Simulation summary

gaseous PO(OMe)2 (name: dimethoxooxophosphorus) was studied in binary-encounter-Bethe (BEB) theory on G0W0 levels//ωB97X-D3(BJ) (remark: not checked against measurements), where its kiz (Maxwellian, Te = 2 eV) equals 2e-16 m³/s, its kiz (Maxwellian, Te = 3 eV) equals 1.9e-15 m³/s, its kiz (Maxwellian, Te = 5 eV) equals 1.4e-14 m³/s and its kiz (Maxwellian, Te = 10 eV) equals 8.1e-14 m³/s.
gaseous NbF5(thf) (name: pentafluoro(tetrahydrofuran)niobium) was studied in ωB97M-V without VV10//ωB97X-D3(BJ) (remark: not checked against measurements), where its mean static electronic polarizability ⟨α⟩ equals 13.7 Å³.